First-principles data

Compound; Space group; Functional; Remark; me* [m0]
trigonal Al6PAs2Sb3; P3m1; DFT (LDA); doubtful: the gap is so narrow that the bands may be inverted; 0.19